First-principles data

- Cd₂Mg₂S₃Se in Cm, #8, (010) surface plane, 10.3 Å thick film: DFT-PBEsol calculated smallest direct gap 2.193 eV
- cesium dibromoiodide in R3̄m, #166: MACE-MPA-0 (machine-learned potential) c44 2.58 GPa, Poisson's ratio νH in the Hill approximation 0.348, speed of sound (longitudinal, polycrystalline) 1.989 km/s, transverse elastic wave velocity in the polycrystal 0.962 km/s, θD from the mean sound velocity 92.00 K
- manganese disilicide, (001) slab, roughly 15 Å in thickness, outermost Si sites occupied by Au: DFT (r2SCAN) magnetization M 0.57 μB/atom
- FeSi-type ruthenium monosilicide: PBEsol+DMFT largest long-lived d-shell local moment in the paramagnetic state 0.044 μ_B, highest instantaneous on-site magnetic moment of the d electrons 1.423 μ_B
- CoITe in P2₁/m, #11, nanosheet, thickness of 2 layers: rev-vdW-DF2 VBM depth below vacuum 4.90 eV
- AsP₃Te₄Y₈ in R3̄m, #166, scandium substitutional on yttrium (next to 1 As, 2 P and 3 Te), site fraction 1/16: DFT (r2SCAN) a 8.259 Å, lattice parameter c 21.11 Å, average of the 6 shortest interatomic distances from the doping site 2.911 Å, volume change per atom -0.899 %
- BaBr₂H in P2/m, #10, europium substitutional on barium (10-fold site), site fraction 1/8: hybrid DFT (HSE06) calculated energy gap between occupied and unoccupied states 4.127 eV, M_tot per cell 7 μ_B, maximum spin magnetic moment on a single atom 6.985 μ_B
- Au8Ag3In2 in Cmmm, neutral Au-on-Ag antisite (12-fold site), 26-atom cell: DFT (r2SCAN) density of states within about 0.4 eV of the Fermi energy 0.301 states/eV per atom